At the r²SCAN+rVV10 level, Rb2GeBr6 in Fm-3m, No. 225 shows a d_NN(Ge–Br) of 2.49 Å and a d_NN(Rb–Br) of 3.67 Å.

At the DFT (r2SCAN) level, Co2NiZn8 in Immm, No. 71 shows a d_NN(Ni–Zn) of 2.46 Å, a d_NN(Co–Zn) of 2.50 Å and a NN Zn–Zn separation of 2.52 Å.